Calculations on the band of the Si-O stretch of OH bonded to Si (mixed with the motion of the slab's own bonds; bend of OH bonded to Si; 5 modes per cell) at the reacting site before the step O-Ru(C5H5)(CO)2* + H2O → O-Ru(OH)(CO)2* + CpH (earlier: RuCpEt(CO)2 binds at O-H and loses Et as C2H6) on α-cristobalite SiO2(101) with 4.9 single silanols per nm² (1.6 nm² cell) with DFT (PBEsol) (remark: such values missed their lab check in r2SCAN+rVV10) yield a mean harmonic wavenumber weighted by IR intensity of 895 cm^-1.